DFT results

Task: estimate the r2SCAN meta-GGA result for the 99Ru Mössbauer spectrum of Sr2Ru3B5 [C2].
Answer: average isomer shift relative to Ru metal -0.07 mm/s